compound & space group & system & theory & remark & result \\
\hline
In$_{4}$PAsSb$_{2}$ & No. 115 & substitutional Sn on the In site (Sn$_{In}$) (next to 2 P and 2 Sb), 1-in-16 replacement & HSE06 hybrid DFT & - & calculated gap between the highest occupied and lowest unoccupied levels 0.000 eV \\
SrB$_{2}$S$_{4}$ & No. 10 & substitutional As on the S site (As$_{S}$) (site 1 of 2), 1-in-16 replacement & DD-PBE0 & - & calculated gap between the highest occupied and lowest unoccupied levels 1.660 eV; total spin magnetic moment of the cell 1 μ_B; largest on-site spin moment 0.353 μ_B \\
ZnTe (zinc telluride) & No. 216 & substitutional Rh on the Zn site (Rh$_{Zn}$), 1-in-16 replacement & HSE03 & - & calculated gap between the highest occupied and lowest unoccupied levels 0.984 eV; total spin magnetic moment of the cell 3 μ_B; largest on-site spin moment 1.551 μ_B \\
NiSb15Te12 & Cm & - & HSE06 hybrid DFT & - & calculated gap between the highest occupied and lowest unoccupied levels 0.000 eV \\
BaMgLa$_{2}$O$_{5}$ & No. 71 & substitutional K on the Ba site (K$_{Ba}$), 1-in-5 replacement & HSE06 hybrid DFT & doubtful: the run may have ended in a false, metastable or unconverged electronic or spin state & calculated gap between the highest occupied and lowest unoccupied levels 0.000 eV \\
chalcopyrite CdSiAs2 & I-42d & Rh substituting for Si, 1 in 8 & AM05 & - & calculated gap between the highest occupied and lowest unoccupied levels 0.000 eV \\
Ba$_{3}$Rh$_{2}$BiO$_{9}$ & No. 164 & neutral O interstitial (O$_{i}$), 30-atom supercell & HSE06 hybrid DFT & doubtful: the moment doesn't fit the electron count, so bands are partly filled on this k-mesh & calculated gap between the highest occupied and lowest unoccupied levels 0.000 eV; total spin magnetic moment of the cell 5.5 μ_B; largest on-site spin moment 0.851 μ_B \\
chalcopyrite cadmium germanium diarsenide & No. 122 & substitutional Si on the Cd site (Si$_{Cd}$), 1-in-8 replacement & HSE06 hybrid DFT & - & calculated gap between the highest occupied and lowest unoccupied levels 0.000 eV \\
Sn$_{2}$Si$_{5}$CGe$_{6}$ & No. 1 & neutral Si interstitial (Si$_{i}$), 28-atom supercell & HSE06 hybrid DFT & - & calculated gap between the highest occupied and lowest unoccupied levels 0.000 eV \\
RuCuAl & No. 216 & substitutional Au on the Ru site (Au$_{Ru}$), 1-in-8 replacement & HSE06 hybrid DFT & - & calculated gap between the highest occupied and lowest unoccupied levels 0.000 eV \\
In$_{4}$GaAlP$_{6}$ & No. 156 & substitutional As on the P site (As$_{P}$) (site 4 of 6), 1-in-18 replacement & HSE06@PBE & - & calculated gap between the highest occupied and lowest unoccupied levels 1.419 eV \\
MoVTe$_{4}$ & No. 164 & substitutional Sb on the vanadium site (Sb$_{V}$), 1-in-6 replacement & HSE06 hybrid DFT & doubtful: the moment doesn't fit the electron count, so bands are partly filled on this k-mesh & calculated gap between the highest occupied and lowest unoccupied levels 0.000 eV; total spin magnetic moment of the cell 5.5 μ_B; largest on-site spin moment 1.748 μ_B \\
As & P-3m1 & neutral N interstitial, 36-atom cell & HSE06+D3(BJ) & - & calculated gap between the highest occupied and lowest unoccupied levels 0.000 eV \\
Ba$_{6}$Ni$_{5}$O$_{15}$ & No. 155 & substitutional Ag on the Ni site (Ag$_{Ni}$) (site 2 of 3), 1-in-5 replacement & HSE06 hybrid DFT & - & calculated gap between the highest occupied and lowest unoccupied levels 1.780 eV; total spin magnetic moment of the cell 5 μ_B; largest on-site spin moment 1.932 μ_B \\
B20 RuGe & - & substitutional Br on the Ge site (Br$_{Ge}$), 1-in-16 replacement & r2SCAN meta-GGA & - & calculated gap between the highest occupied and lowest unoccupied levels 0.000 eV \\
CaP (calcium monophosphide) & No. 189 & substitutional Pb on the P site (Pb$_{P}$) (site 1 of 2), 1-in-18 replacement & DFT (PBEsol) & - & calculated gap between the highest occupied and lowest unoccupied levels 0.000 eV \\
MgCrGaS$_{4}$ & No. 74 & neutral Mg vacancy (V$_{Mg}$), 28-atom supercell & DFT (PBEsol) & - & calculated gap between the highest occupied and lowest unoccupied levels 0.000 eV \\
stannite CZGeSe & - & substitutional As on the Cu site (As$_{Cu}$), 1-in-8 replacement & DFT-LDA & - & calculated gap between the highest occupied and lowest unoccupied levels 0.000 eV \\
In$_{2}$SnMoO$_{8}$ & No. 65 & neutral antisite Sn on the In sublattice (Sn$_{In}$), 24-atom supercell & r2SCAN+rVV10 & - & calculated gap between the highest occupied and lowest unoccupied levels 0.000 eV \\
mcbirneyite (copper(II) orthovanadate) & - & substitutional C on the O site (C$_{O}$) (site 2 of 4), 1-in-16 replacement & HSE06 hybrid DFT & - & calculated gap between the highest occupied and lowest unoccupied levels 1.659 eV; total spin magnetic moment of the cell 4 μ_B; largest on-site spin moment 0.770 μ_B \\
double perovskite Cs$_{2}$AgAuCl$_{6}$ & No. 139 & substitutional I on the Cl site (I$_{Cl}$) (next to 1 Ag), 1-in-24 replacement & r2SCAN0 & - & calculated gap between the highest occupied and lowest unoccupied levels 2.178 eV \\
Sc$_{4}$InAlN$_{6}$ & No. 156 & substitutional O on the N site (O$_{N}$) (site 1 of 6), 1-in-24 replacement & HSE06 hybrid DFT & - & calculated gap between the highest occupied and lowest unoccupied levels 0.000 eV \\
NiCuC$_{4}$N$_{4}$ & - & neutral antisite C on the N sublattice (C$_{N}$) in a sheet, 20-atom supercell & N12-SX & - & calculated gap between the highest occupied and lowest unoccupied levels 1.659 eV; total spin magnetic moment of the cell 1 μ_B; largest on-site spin moment 0.724 μ_B \\
Ga7PAs5Sb & Cm & neutral As vacancy (site 2 of 5), 42-atom cell & DFT (PBEsol) & - & calculated gap between the highest occupied and lowest unoccupied levels 0.000 eV \\